We ran ωB97M-V/C-PCM//B3LYP-D4 on the wet-etch step in which HF in water breaks the Si-H bond of Si(OH)₂F-H (3 extra explicit H2O, [etchant] = 1 M, associative alternative to the lowest pathway found) (remark: this method missed its lab check) and found that its Gibbs energy barrier at 25 °C (largest rise from the reactants or any minimum reached first) is 79.2 kJ/mol.
We ran HSE06 (partly with r2SCAN force constants) + T-matrix and Boltzmann transport on Fe_C in 4H-silicon carbide (polytype 4H, Fe relaxed away from the quasi-cubic C position, resembling a vacancy–interstitial pair, 1×10²⁰ neutral defects per cm³, mean over directions) (remark: the same calculation in r2SCAN missed its lab check; from a small supercell, whose images affect the defect strongly) and found that its lattice thermal conductivity at 300 K (free paths limited by boundaries to 20 nm) is 22.7 W/(m K), its lattice thermal conductivity at 300 K (free paths limited by boundaries to 100 nm) is 43.2 W/(m K) and its lattice thermal conductivity at 300 K (free paths limited by boundaries to 1000 nm) is 71.0 W/(m K).
When AlH₂(acac) adsorbed on the Cu(111) surface (acac: acetylacetonate) is calculated with detailed balance with unit sticking on r2SCAN+rVV10//rev-vdW-DF2 (remark: the same calculation in rev-vdW-DF2 missed its lab check on binding energies; some starts fell apart, so it may be short-lived), the log10 of the desorption rate constant in s⁻¹ (200 °C) is -2.3, the log10 of the desorption rate constant in s⁻¹ (300 °C) is 1.2 and the log10 of the desorption rate constant in s⁻¹ (400 °C) is 3.6.
We ran RPBE//r2SCAN+rVV10 on the reaction O-ZnEt* + OH → O-Zn(OH)* + Et (ligand's substitution by a radical; following O-H* + ZnEt2 → O-ZnEt* + C2H6; the grafted Zn is bonded to one O and one OH of the surface) on hydroxylated wurtzite ZnO(0001) surface with a bridging OH density of 5.6 nm⁻² (slab model with a 1.08 nm² lateral cell) (remark: not checked against measurements; the polar slab has an unscreened field; the surface has already gained unpaired spins) and found that its adsorption energy before reaction (negative if bound) is -1.83 eV.
We ran RPBE on rescaled rev-vdW-DF2 geometries on Nb in place of one Ni atom 1.7 Å below the Ni/Si-terminated NiSi(111) surface (axes b < a < c) (remark: the same calculation in rev-vdW-DF2 missed its lab check on pure metals; metastable, as a structure with a displaced host atom lies lower) and found that its substitution energy (Nb taken from solid Nb, Ni returned to ferromagnetic solid Ni) is 1.24 eV and its segregation energy (from the like site 4.0 Å deep, negative if this site is favored) is -0.26 eV.
When Ba,Nb-codoped polar orthorhombic HfO₂ (Pca2₁) with 3.12% Ba and 6.25% Nb on the cation sites (fully relaxed Hf₂₉Nb₂BaO₆₄ supercell, one special quasi-random structure) is calculated with hybrid DFT (HSE06) (remark: not checked against measurements), the Hill bulk modulus is 198 GPa and the Hill shear modulus is 107 GPa.
When monoclinic P21/c ZrO₂ doped with 12.5% Ge on the cation sites (fully relaxed Zr₂₈Ge₄O₆₄ supercell, one special quasi-random structure) is calculated with r2SCAN+rVV10 (remark: the monoclinic phase is strongly distorted), the mean static permittivity (at fixed strain) is 20.6, the lowest principal static permittivity (at fixed strain) is 16.6, the middle principal static permittivity (at fixed strain) is 21.4 and the highest principal static permittivity (at fixed strain) is 23.7.
When t-phase Hf₀.₅Zr₀.₅O₂ (P42/nmc) with 6.25% Sc (cation-site basis) and 1.56% compensating O vacancies (O-site basis) (in-plane lattice fixed to the polar phase's (111) plane at +1% biaxial strain, most stable orientation of this phase, one Hf₁₅Zr₁₅Sc₂O₆₃ special quasirandom structure) is calculated with DFT (PBEsol) (remark: the same calculation in r2SCAN+rVV10 missed its lab check; the tetragonal cell is distorted, and is tetragonal only on average; functionals disagree widely), the mean static permittivity (at fixed strain) is 41.7, the static permittivity normal to the film (at fixed strain, with its fourfold axis at about 55° to the film's normal) is 32.8, the lowest principal static permittivity (at fixed strain) is 20.3, the middle principal static permittivity (at fixed strain) is 40.6 and the highest principal static permittivity (at fixed strain) is 64.3.